With r2SCAN+rVV10, we obtain for NbOCl2F [Cmcm] a density of 3.02 g/cm³, an energy above competing phases of -1 meV/atom and a cohesive energy of 5.04 eV/atom.
Calculations on Li2ZnCl4 [Fd-3m] with r2SCAN yield a density of 2.67 g/cm³, an energy above competing phases of -4 meV/atom and a cohesive energy of 3.18 eV/atom.
With r2SCAN, we obtain for Na9Li19Si7O28 [P1] a density of 2.48 g/cm³, an energy above competing phases of 49 meV/atom and a cohesive energy of 4.85 eV/atom.
With PBE, we obtain for ThIr3 [R-3m] a density of 18.10 g/cm³, an energy above competing phases of -17 meV/atom, a cohesive energy of 7.74 eV/atom and a states at Fermi level of 0.69 per eV per atom.
Calculations on PdSO4 [C2/c] with r2SCAN yield a density of 3.95 g/cm³, an energy above competing phases of 9 meV/atom and a cohesive energy of 4.13 eV/atom.
Calculations on the Zr-Ni compound Zr3Ni2 [Cmmm] with r2SCAN yield a density of 7.16 g/cm³, an energy above competing phases of 88 meV/atom, a cohesive energy of 5.55 eV/atom and a states at Fermi level of 0.86 per eV per atom.
Calculations on thallium cadmium chloride (Tl2CdCl4) [Fd-3m] with r2SCAN+rVV10 yield a density of 4.81 g/cm³, an energy above competing phases of 106 meV/atom and a cohesive energy of 2.84 eV/atom.
With r2SCAN+rVV10, we obtain for potassium cobalt sulfide (KCoS2) [R-3m] a density of 3.73 g/cm³, an energy above competing phases of 28 meV/atom and a cohesive energy of 3.84 eV/atom.
With r2SCAN+rVV10, we obtain for CdZnO2 [I-42d] a density of 6.37 g/cm³, an energy above competing phases of 73 meV/atom and a cohesive energy of 3.59 eV/atom.
With r2SCAN+rVV10, we obtain for Tc3Pt [Pm-3m] a density of 14.25 g/cm³, a cohesive energy of 6.66 eV/atom and a states at Fermi level of 1.09 per eV per atom.
Calculations on sodium barium oxide (Na10Ba2O7) [P-3m1] with r2SCAN yield a density of 3.49 g/cm³, an energy above competing phases of 1 meV/atom and a cohesive energy of 3.48 eV/atom.
With r2SCAN+rVV10, we obtain for Cu3Au-type La3In a density of 6.90 g/cm³, a cohesive energy of 4.23 eV/atom and a states at Fermi level of 1.314 per eV per atom.
Calculations on NbO2F [P4/mmm] with r2SCAN+rVV10 yield a density of 3.96 g/cm³ and a cohesive energy of 6.29 eV/atom. In experiments on NbO2F (Pm-3m), the density is 4 g/cm³.
With PBEsol, we obtain for Ca2SmRh2 [C2/m] a density of 6.01 g/cm³ and a states at Fermi level of 0.45 per eV per atom.
Calculations on calcium cobalt aluminum silicide (CaCo2Al3Si4) [P-3m1] with r2SCAN yield a density of 3.54 g/cm³, a cohesive energy of 4.42 eV/atom and a states at Fermi level of 0.151 per eV per atom.
Calculations on lead palladium iodide (Pb7PdI16) [P-1] (ISPIN = 1) with rev-vdW-DF2 yield a density of 5.98 g/cm³.
With r2SCAN+rVV10, we obtain for barium rhodium boride (BaRh2B2) [I4/mmm] a density of 7.02 g/cm³, an energy above competing phases of -43 meV/atom, a cohesive energy of 5.86 eV/atom and a states at Fermi level of 0.22 per eV per atom.
With r2SCAN+rVV10, we obtain for titanium aluminum nitride (Ti9Al5N5) [P3m1] a density of 4.34 g/cm³, an energy above competing phases of 35 meV/atom, a cohesive energy of 5.89 eV/atom and a states at Fermi level of 0.46 per eV per atom.
With r2SCAN+rVV10, we obtain for Tl2AlSe2Br [I-4m2] a density of 6.83 g/cm³, an energy above competing phases of 36 meV/atom and a cohesive energy of 3.42 eV/atom.
With r2SCAN+D4, we obtain for BiZnO2Cl [Pmmn] a density of 6.57 g/cm³ and an energy above competing phases of 270 meV/atom.
Calculations on HeCu4Al8 [Pm-3m] (ISPIN = 1) with r2SCAN yield a density of 4.07 g/cm³, a cohesive energy of 3.49 eV/atom and a states at Fermi level of 0.261 per eV per atom.
With r2SCAN, we obtain for LaTeCl [P4/nmm] a density of 5.80 g/cm³, an energy above competing phases of -13 meV/atom and a cohesive energy of 4.81 eV/atom.
Calculations on Zn3S2F2 [I-4m2] with r2SCAN yield a density of 4.19 g/cm³, an energy above competing phases of 37 meV/atom and a cohesive energy of 3.36 eV/atom.
With r2SCAN, we obtain for Ti5Sn3 [P63/mcm] a density of 6.51 g/cm³, an energy above competing phases of 0 meV/atom, a cohesive energy of 4.54 eV/atom and a states at Fermi level of 0.67 per eV per atom.
Calculations on TiPd2 [I4/mmm] with r2SCAN yield a density of 9.48 g/cm³, an energy above competing phases of -6 meV/atom, a cohesive energy of 4.94 eV/atom and a states at Fermi level of 0.65 per eV per atom.
Calculations on yttrium nickel silicide (Y5Ni2Si7) [Amm2] with r2SCAN yield a density of 4.62 g/cm³, an energy above competing phases of 81 meV/atom, a cohesive energy of 5.29 eV/atom and a states at Fermi level of 0.42 per eV per atom.
With r2SCAN+rVV10, we obtain for NaCl-type LaSe a density of 6.44 g/cm³, an energy above competing phases of -128 meV/atom, a cohesive energy of 5.74 eV/atom and a states at Fermi level of 0.62 per eV per atom. When it is measured, the cohesive energy is 1062 kJ/mol (extrapolated to 0 K from high temperature, Knudsen effusion mass spectrometry).
Calculations on orthorhombic K3SbS4 with r2SCAN+rVV10 yield a density of 2.69 g/cm³, an energy above competing phases of -42 meV/atom and a cohesive energy of 3.31 eV/atom.
With r2SCAN+rVV10, we obtain for B2S2O9 [C2] a density of 2.81 g/cm³, an energy above competing phases of -56 meV/atom and a cohesive energy of 5.20 eV/atom.
Calculations on copper zinc scandium sulfide (Cu2ZnSc2S5) [R3m] with r2SCAN yield a density of 3.99 g/cm³, an energy above competing phases of 8 meV/atom and a cohesive energy of 4.59 eV/atom.
Calculations on rubidium bismuth fluoride (RbBiF4) [P4/mmm] with r2SCAN yield a density of 5.86 g/cm³, an energy above competing phases of 30 meV/atom and a cohesive energy of 3.84 eV/atom. Experimentally, RbBiF4 (Fm-3m) has a density of 6.3 g/cm³.
Calculations on the Cs-Pt-Pb compound CsPtPb4 [P4/nbm] with PBE yield a density of 8.68 g/cm³, an energy above competing phases of -3 meV/atom, a cohesive energy of 3.20 eV/atom and a states at Fermi level of 0.63 per eV per atom.